{"formula": "the reaction MoF6* + H* → MoF5* + HF* on Mo/Si-terminated tetragonal MoSi2(110)", "xc": "harmonic transition-state theory on optB88-vdW//rev-vdW-DF2", "remark": "the same calculation in rev-vdW-DF2 missed its lab check on barriers; the saddle is only one stage's, and another may be higher; a lower path, on which other bonds change too, may exist; DFT didn't follow the whole path; the saddle is mainly another motion than the bond's breaking", "lg(kf/s⁻¹) at 200 °C, site-normalised, unit coverages": -2.4, "lg(kf/s⁻¹) at 300 °C, site-normalised, unit coverages": 0.5, "lg(kf/s⁻¹) at 400 °C, site-normalised, unit coverages": 2.5, "log₁₀(k_−1/s⁻¹), reverse step, per site with θ = 1 for each reacting adsorbate, T = 300 °C": -4.1}
{"formula": "dangling bond on a Ge atom back-bonded to two Ge and one Si, near the interface between SiO2 and unstrained Si0.25Ge0.75(001)", "case": "0.5 Å into the Si0.25Ge0.75 from interface 2, total charge 0, reaction: Ge-H + H′2 → Ge-H′ + HH′", "xc": "DFT-r2SCAN", "remark": "one path at one site in one model; the same calculation in HSE06 missed its lab check", "activation energy of the forward reaction [eV]": 2.92, "reverse barrier [eV]": 2.25, "reaction energy [eV]": 0.67}
{"formula": "gas-phase formation of RuCl3I and HCl from RuCl4 and HI by protonolysis", "xc": "ωB97X-D3(BJ)", "d(H–I) of the reacting bond in the second reactant [Å]": 1.61, "MBO(H–I) for the reacting bond in the second reactant": 0.99}
{"formula": "amorphous indium-zinc oxide (1:5 In:Zn)", "case": "Zn atom (bonded to 4 O; 3.24 Å from the defect) at an O vacancy holding one H (charge +1; as H on metal; the missing O was bonded to 4 Zn; nearest metals Zn at 1.9 Å, Zn at 2.0 Å, Zn at 2.0 Å, Zn at 2.6 Å and In at 3.0 Å)", "xc": "DFT-r2SCAN", "remark": "not checked against measurements; a learned potential made the glass; without the cell's charged background, about 0.2 eV higher per unit of positive charge; with the core hole its sign may differ", "initial-state zinc 1s core-electron binding energy minus its mean value in the film without defects [eV]": 0.10, "initial-state Zn 1s core-level binding energy shift relative to the same atom in the defect-free structure [eV]": -0.03}
{"formula": "a shorted capacitor of tetragonal (P4mm) PbZr0.5Ti0.5O3 (001) between Ir(001) electrodes", "case": "16 cation planes thick, ending in (Zr,Ti)O2 below and PbO above, ordered alloy, fcc Ir strained to fit the film, abrupt single-domain model, at the bottom electrode", "xc": "RPBE on r2SCAN+rVV10 geometries", "remark": "the same calculation in r2SCAN+rVV10 missed its lab check; a band edge is near the Fermi level in r2SCAN+rVV10, so carriers may spill into the film; includes any change in the interface's bonding", "n-type Schottky barrier for P away from the electrode relative to P toward it [eV]": 0.91}
{"formula": "wurtzite zinc oxide", "sg": "P6_3mc, No. 186", "case": "sodium-nitrogen pair (Na(Zn)–N(O)), charge +2, spin 1, about C1 symmetry, nucleus: Zn with 3 O at 1.92 to 1.94 Å and 1 N at 2.10 Å, 2.1 Å from the atom with the most spin", "xc": "PBEsol on HSE06 geometries", "remark": "the isotropic part lacks core polarization", "isotropic hyperfine coupling constant of ⁶⁷Zn [MHz]": 8.63, "axial hyperfine parameter b(⁶⁷Zn) (where A∥ = a + 2b) [MHz]": 4.08}
{"formula": "H2(ads) → 2 H(ads) on Ru(10-15) with 14.8 preadsorbed H atoms per nm²", "case": "slab area 1.35 × 10⁻¹⁴ cm² per cell", "xc": "RPBE//rev-vdW-DF2", "remark": "an adsorbed state may be short-lived; it may split as it lands; the layer has a lower arrangement that the search missed", "forward activation barrier from the adsorbed reactant [eV]": 0.06}
{"formula": "gaseous HiPr-amd", "case": "name: N,N'-diisopropylacetamidine", "xc": "binary-encounter-Bethe (BEB) theory on G0W0 levels//ωB97X-D3(BJ)", "remark": "this method missed its lab check", "σ_max (total electron-impact ionization) [Å²]": 28.0}
{"formula": "amorphous SiO2 with 4.1 OH groups/nm²", "case": "Si atom (in C2H7O3Si; bonded to 3 O, and to O of the surface) of the adsorbed product of the step O-Si(OMe)3* + H2O → O-Si(OH)(OMe)2* + MeOH (earlier: Si(OMe)4 binds at O-H and loses OMe as MeOH), coverage = 0.69/nm2", "xc": "r2SCAN+rVV10", "remark": "one small patch, and a learned potential made the glass; the surface is metastable, as it has a lower form; the product may have lower forms", "shortest Si-O bond distance [Å]": 1.61, "longest Si-O bond distance [Å]": 1.64, "bond length between adsorbate Si and surface O [Å]": 1.64, "vertical offset Δz from the highest non-H atom of the pre-adsorption surface [Å]": 0.7}
{"formula": "single Mo adatom at a square-microfacet (A-type) step on the Os(0001) surface", "xc": "RPBE", "total-energy difference, adatom at the base of the step minus adatom on the terrace [eV]": -1.292}
{"formula": "Pt atom adsorbed on the surface of a freestanding 1T-SnSe2 monolayer", "xc": "DFT-HSE06", "remark": "such sites, shapes and spins missed their lab check", "overall spin moment when the charge is +2 [Bohr magnetons]": 0.0, "distance from Pt to the nearest Se atom, charge state q = +2 [Å]": 2.43, "out-of-plane height of Pt above the monolayer's outer atomic plane in the +2 charge state [Å]": 0.18, "Bader net charge on platinum in charge state +2 [e]": -0.08, "overall spin moment when the charge is +1 [Bohr magnetons]": 1, "distance from Pt to the nearest Se atom, charge state q = +1 [Å]": 2.40}
{"formula": "V_N–2H complex near the Al2SiO5/GaN(0001) interface", "case": "1.5 Å inside GaN from interface 1, Al2SiO5/GaN on the (0001) Ga face", "xc": "HISS", "remark": "one site in one model; shallow levels aren't counted; the passivant doesn't stay bonded at the defect; the defect moves or rebonds away from this site; includes a wider rearrangement of the stack; its depth differs with its charge", "charge state with minimum formation energy at the GaN VBM [e]": 5, "stable charge state at the CBM of GaN [e]": -1}
{"formula": "Si3N4/Al0.25Ga0.75N structure with polar interfaces", "case": "Si atom (bonded to 3 N at 1.75 to 1.85 Å and 2 Si at 2.28 to 2.48 Å; 1.3 Å from the defect's centre; 4.7 Å into the amorphous Si3N4 from the interface at the N face (000-1) of Al0.25Ga0.75N) at an N vacancy (charge -1; 5.3 Å into the amorphous Si3N4 from the interface at the N face (000-1) of Al0.25Ga0.75N) in a stack", "xc": "PBEsol ΔSCF on HSE06 geometries", "remark": "atoms' shifts narrowly missed their lab check; one small model of the interface; the frozen core made Si's shifts 12% too large in test molecules", "Si 2p chemical shift from the average binding energy in the bulk-like region of the amorphous Si3N4 in the absence of the defect [eV]": -1.77, "initial-state term of the Si 2p XPS chemical shift, measured from the mean peak position within the amorphous Si3N4 layer of the model without the defect [eV]": -1.34, "screening contribution to the Si 2p binding-energy shift with respect to the average inside the a-Si3N4 without the defect [eV]": -0.43}
{"formula": "gas-phase ligand exchange between NiHCl and AlH3 to form NiH2 and AlH2Cl", "xc": "collision-limit rate theory on PBE0-D3(BJ)//ωB97X-D3(BJ)", "remark": "not checked against measurements; no saddle was found, and the real rate may be far lower; a ground state's spin is unsure; the pair may be trapped as a complex", "log10 k∞ at 100 °C (upper limit, k∞ in cm³ molecule⁻¹ s⁻¹)": -9.3, "log10 k∞ at 200 °C (upper limit, k∞ in cm³ molecule⁻¹ s⁻¹)": -9.3, "log10 k∞ at 300 °C (upper limit, k∞ in cm³ molecule⁻¹ s⁻¹)": -9.3, "log10 k∞ at 400 °C (upper limit, k∞ in cm³ molecule⁻¹ s⁻¹)": -9.2}
{"formula": "W in place of Al at the Σ = 9 (221) symmetric tilt grain boundary (tilt axis [1-10]) in CsCl-type RuAl", "case": "solute at the most compressed Al site of the GB, 1 atom per 0.80 nm²", "xc": "DFT-r2SCAN", "remark": "not checked against measurements", "segregation energy from substitutional solution in the RuAl bulk (negative when the solute is bound) [eV]": 0.58}
{"formula": "amorphous gallium-zinc oxide (1:5 Ga:Zn)", "case": "O atom (bonded to 4 Zn; 3.97 Å from the defect) at an O vacancy (charge 0; the missing O was bonded to 4 Zn; nearest metals Zn at 1.3 Å, Zn at 1.7 Å, Zn at 1.8 Å, Zn at 2.9 Å and Zn at 3.5 Å)", "xc": "LAK on r2SCAN geometries", "remark": "such values missed their lab check; a learned potential made the glass", "¹⁷O C_Q [MHz]": -2.35}
{"formula": "AlN(0001) with 0.75 F per top-layer Al atom", "case": "surface Al atom (bonded to 3 N and F; 1.8 Å below the adsorbate-free surface's top heavy atom; one of 2 alike) beside reacted HBr (split into Br (on Al) and H (on F)), coverage = 1.00/nm2", "xc": "r2SCAN+rVV10", "remark": "the slab has an unscreened polarization field; other products may be lower", "shortest Al-N bond distance [Å]": 1.87, "longest Al-N bond distance [Å]": 1.94, "Al-F bond distance [Å]": 1.94}
{"formula": "the reaction Si2H6* → SiH3SiH2* + H* on Co/Si-terminated CoSi(100) precovered with 1.3 iPr-amd per nm²", "case": "1.56 nm² cell, iPr-amd: N,N'-diisopropylacetamidinate", "xc": "RPBE//rev-vdW-DF2", "remark": "it may split as it lands", "forward activation barrier from the adsorbed reactant [eV]": 0.41}
{"formula": "silicon-I", "case": "tellurium-sulfur pair (Te(Si)–S(Si)), charge +1, spin 1/2, about Cs symmetry, nucleus: Si with 4 Si at 2.35 to 2.37 Å, 3.75 Å from the atom with the most spin, mean of 2 alike", "xc": "DD-PBE0 on HSE06 geometries", "remark": "probably depends on the cell's size; sensitive to the k-mesh; the isotropic part lacks core polarization", "isotropic hyperfine interaction with the ²⁹Si nucleus [MHz]": -16.6, "axial component b of the ²⁹Si hyperfine tensor (A∥ = a + 2b) [MHz]": -0.77}
{"formula": "wurtzite gallium nitride", "case": "ruthenium atom occupying a gallium lattice site (Ru(Ga)), charge 0, spin 1/2, about Cs symmetry, nucleus: Ga with 4 N at 1.94 to 1.96 Å, 3.11 Å from the atom with the most spin, mean of 2 alike", "xc": "DD-PBE0 on HSE06 geometries", "remark": "the isotropic part lacks core polarization", "⁶⁹Ga isotropic hyperfine coupling [MHz]": -11.4, "Ga-69 dipolar hyperfine constant A_dip (A∥ = A_iso + 2A_dip) [MHz]": 1.17}
{"formula": "amorphous phase of Ni60Al15O25", "case": "melt-quenched, spin-polarised run started ferromagnetic", "xc": "DFT-PBEsol", "remark": "its elements have begun to separate, so it may depend on the cell's size; a learned potential made the glass", "typical nearest-neighbour Al–Al separation [Å]": 2.83, "characteristic distance from Al to its nearest O neighbour [Å]": 1.77, "characteristic distance from Al to its nearest Ni neighbour [Å]": 2.78, "typical nearest-neighbour O–O separation [Å]": 2.55, "characteristic distance from O to its nearest Ni neighbour [Å]": 1.99, "typical nearest-neighbour Ni–Ni separation [Å]": 2.32}
{"formula": "TiN(111) with a complete NH monolayer at the would-be N positions", "case": "C atom (bonded to 3 H and C; one of 2 alike) of intact adsorbed AlMe2(OiPr), coverage = 1.08/nm2", "xc": "r2SCAN ΔSCF on r2SCAN+rVV10 geometries", "remark": "not checked against measurements; an idealized termination", "initial-state part of the C 1s shift (relative to C bonded to 3 H and C in gaseous AlMe2(OiPr), after adding the adsorbate-free surface's work function) [eV]": -1.06}
{"formula": "CH3OH* → CH3O* + H* on Mo(321) already carrying 6.3 × 10¹⁴ I adatoms/cm²", "case": "slab area 1.11 × 10⁻¹⁴ cm² per cell", "xc": "r2SCAN+rVV10//rev-vdW-DF2", "remark": "not checked against measurements", "reaction energy relative to isolated adsorbed species, without coadsorbate interactions [eV]": -1.39}
{"formula": "one excess Ni atom in hydrogenated a-SiCN at 21 at.% H", "case": "lowest-energy site per supercell, averaged over supercells", "xc": "DD-PBE0 on r2SCAN geometries", "remark": "not checked against measurements; the glass is a bond-switching model; the guest binds to a flaw of the glass in some cells", "transition level ε(2+/+) measured from the VBM [eV]": 1.51, "transition level ε(+/0) measured from the VBM [eV]": 1.65, "transition level ε(0/-) measured from the VBM [eV]": 2.59}
{"formula": "Cr segregant at the N-terminated Cu(111)/TiN(111) coincidence interface", "case": "solute coverage 1 atom per 0.66 nm², 4:3 coincidence cell, 30° rotation, TiN strained -2.4% and -2.4%", "xc": "RPBE", "remark": "the same calculation in r2SCAN missed its lab check; an idealized interface, with no sites tried inside the TiN; the two sides sheared, so it depends on the coverage", "change in ideal work of separation per segregant atom, Rice-Wang thermodynamic model, segregant on the Cu fracture surface (negative if embrittling) [eV]": 1.38}
{"formula": "non-crystalline In–Ga–Zn oxide with [In]:[Ga]:[Zn] = 3:2:1", "case": "O atom (bonded to 1 In and 2 Ga at 1.81 to 2.08 Å), defect-free quenched configuration #5", "xc": "LAK on r2SCAN geometries", "remark": "such values missed their lab check; a learned potential made the glass", "¹⁷O C_Q [MHz]": 5.06}
{"formula": "amorphous In-Zn oxide (In:Zn = 2:1)", "case": "Zn atom (bonded to 4 O; to 5 O without the defect; 3.06 Å from the defect) at two interstitial H from a split H2 (charge 0; as one H on metal and a hydroxyl; the metals nearest to either H are Zn at 1.7 Å, In at 2.1 Å, In at 2.6 Å, In at 2.8 Å and In at 2.9 Å)", "xc": "DFT-r2SCAN", "remark": "such values missed their lab check; a learned potential made the glass", "C_Q (e²qQ/h) of ⁶⁷Zn [MHz]": 26.3, "ηQ": 0.53}
{"formula": "Zn2SnO4 (P4122) with 12.5% of the Sn sites occupied by Sb (1.5×10²¹ cm⁻³)", "case": "without spin-orbit coupling, periodic arrangement of neutral dopant atoms, undoped bulk r2SCAN cell dimensions", "xc": "TASK on r2SCAN geometries", "remark": "the same calculation in HSE06 missed its lab check; the Fermi level is uncertain", "EF − EV [eV]": 3.979, "blue shift of the absorption edge [eV]": 1.085}
{"formula": "Sb_2 cluster on the bare (0001) surface of θ-TaN with Ta as the outermost layer", "case": "energetically preferred flat adsorption geometry", "xc": "DFT-PBEsol", "closest Sb···Sb contact within the cluster [Å]": 3.64, "d_min to surface Ta [Å]": 2.73, "total Bader charge of the cluster [e]": -0.96, "μ_spin(cluster), Hirshfeld [Bohr magnetons]": 0.0, "metal–support adhesion energy of the whole cluster, with the free cluster held in its adsorbed shape (positive if bound) [eV]": 9.31}
{"formula": "HCOOH* → HCOO* + H* on Ir(211) already carrying 12.8 × 10¹⁴ F adatoms/cm²", "case": "slab area 1.09 × 10⁻¹⁴ cm² per cell", "xc": "RPBE//rev-vdW-DF2", "remark": "the barrier may be too high, as the path starts above the reactants' lowest state; the layer rearranges into a higher form than its reference, and a lower one may exist", "forward activation barrier from the adsorbed reactant [eV]": 2.67, "Ea of the reverse step, with the products adsorbed apart as the reference [eV]": 1.26, "transition-state energy relative to the gas-phase reactant [eV]": 2.44, "ΔETS relative to the clean surface (gas-phase reference for both) [eV]": 2.71}
{"formula": "interstitial Ir in amorphous Si4O5N2", "case": "lowest-energy site per supercell, averaged over supercells", "xc": "r2SCAN+rVV10 on r2SCAN geometries", "remark": "not checked against measurements; a learned potential made the glass", "transition level ε(2+/+) measured from the VBM [eV]": 0.01, "transition level ε(+/0) measured from the VBM [eV]": 1.13, "transition level ε(0/-) measured from the VBM [eV]": 2.73}
{"formula": "Mg-substituted wurtzite ZnS (25% cation-site substitution)", "case": "zero pressure, one Zn36Mg12S48 SQS", "xc": "DFT-r2SCAN", "remark": "not checked against measurements", "lattice parameter a [Å]": 3.861, "lattice constant c [Å]": 6.306}